Computed values

optB86b-vdW run on RuBC (P6_3mc) (remark: doubtful: it includes the strain energy of another functional's geometry) finished: E_form = 0.2 eV/atom